DFT results

CH$_{3}$F_ads → CH$_{3}$_ads + F_ads on silicon-terminated tetragonal MoSi$_{2}$(112) by rev-vdW-DF2 (remark: a structure isn't fully relaxed) -> C-F distance in the transition state (breaking bond) 1.82 Å, magnitude of the transition state's imaginary frequency (rigid slab) 411 cm-1, net Bader charge on the adsorbate in the transition state -0.40 e, zero-point correction to the forward barrier -0.08 eV
dissociation of adsorbed CF$_{4}$ into adsorbed CF$_{3}$ and F on Mo(110) by rev-vdW-DF2 -> C-F distance in the transition state (breaking bond) 1.87 Å, magnitude of the transition state's imaginary frequency (rigid slab) 401 cm-1, net Bader charge on the adsorbate in the transition state -0.39 e, zero-point correction to the forward barrier -0.08 eV